Calculated properties

* Al1 As1 B3 N1 P2 (Pm, #6): vdW-DF3-opt2 (remark: doubtful: it includes the strain energy of another functional's geometry) excess enthalpy over a mechanical mixture of Amm2 B3AlNP3 and Amm2 B3AlNAs3 23.85 meV per atom